## PbSnSSe in R3m, -3% biaxial strain in the (0001) plane, other dimensions held
DFT-PBEsol results
strain-induced change in total energy: 20.45 meV/atom
mean in-plane stress (negative in compression): -4.344 GPa

## trigonal BaSi2 in P-3m1, -2.25% biaxial strain in the (11-20) plane
DFT-PBEsol results
mean free path of electrons at 300 K: 6.863 nm

## Mo6SnGe in Pm-3
DFT (LDA) results
bulk modulus: 254 GPa

## Ti2InC in P63/mmc, +1.2% biaxial strain in the (10-10) plane
DFT-PBEsol results
volume: 14.9 Å³/atom

## trigonal B4P2AsSb in P3m1, trigonal
WC results
ΔEf: -0.04 eV atom⁻¹

## cubic Au3VTe4 in P-43m, cubic
TM results
theoretical minimum vertical band gap: 0.805 eV

## rhombohedral KNbO3 in R3m
DFT-HSE06 results
theoretical minimum vertical band gap: 4.865 eV

## tetragonal NaMg2AlS4 in I-42m, tetragonal
DFT-PBEsol results
C33: 40.36 GPa
C44: 26.44 GPa
VRH Poisson's ratio: 0.362
speed of sound (longitudinal, polycrystalline): 5.516 km s⁻¹
transverse acoustic velocity vT in polycrystalline form: 2.568 km s⁻¹
Debye temperature (elastic): 305.2 K

## trigonal W2MoSnC4 in P3m1, trigonal
r²SCAN+rVV10 results
volume: 13.1 Å³/atom

## trigonal InSnS3 in P-31m, trigonal
HSE06+D3(BJ) results
theoretical band gap: 0.98 eV

## trigonal SiGe in P-3m1, trigonal, (0001) in-plane biaxial strain of +1.5%
DFT-PBEsol results
volume: 21.8 Å³/atom

## SrRuGa in P4/nmm
DFT-PBEsol results
bulk modulus: 44 GPa

## AgHS in Aem2, -0.75% biaxial strain in the (100) plane
LC-ωPBE results
theoretical minimum vertical band gap: 8.548 eV

## monoclinic Rb2SnCl2I4 in C2/m, monoclinic
DFT-r2SCAN results
me*: 0.44 m0

## Ag2LaPtGa in I4mm
DFT-r2SCAN results
DOS within ~0.2 eV of EF: 0.347 states/eV per atom
directionally averaged bare plasma frequency: 3.978 eV
Drude plasma frequency for light polarized in the basal plane: 3.998 eV
free-carrier plasma energy in the c direction: 3.937 eV
ρ0λ averaged over transport directions: 20.07 10⁻¹⁶ Ω m²
(ρλ)_ab: 19.22 10⁻¹⁶ Ω m²

## NbRhIr2 in P4/mmm, on the lattice of NbRhCo2
DFT-r2SCAN results
room-temperature resistivity: 4.0 μΩ cm

## AlIn3GeO8 in Cm, on the lattice of AlGa3GeO8
DD-r²SCANH results
theoretical minimum vertical band gap: 5.048 eV

## rhombohedral Ga3Al2PAs4 in R3m, rhombohedral
DFT-HSE06 results
volume: 22.4 Å³/atom

## tetragonal Ag2ZnSnS4 (silver zinc tin sulfide) in I-42m, tetragonal, (001) in-plane biaxial strain of +1.5%
DFT-r2SCAN results
strain-induced change in total energy: 1.851 meV/atom
mean in-plane stress (negative in compression): 0.854 GPa

## rhombohedral Zr2CrZn3 in R-3m, rhombohedral
DFT-PBEsol results
mass per unit volume: 7.516 g cm⁻³
avg. NN distance rNN: 2.689 Å
length of lattice vector a: 5.072 Å
unit-cell parameter c: 12.81 Å
average of the 6 shortest interatomic distances from the Cr site: 2.589 Å

## La2LuNi2 in Cmmm
r²SCAN+rVV10 results
ΔEf: -0.20 eV atom⁻¹

## rhombohedral NaLaBi2O6 in R3, rhombohedral
BLYP results
me*: 0.59 m0

## ZnAlAsS in R3m
DFT-PBEsol results
ΔEf: -0.62 eV atom⁻¹

## Sr2ZnAsSb in P21/m
HLE17 results
hole conductivity effective mass (directional harmonic mean): 0.221 m0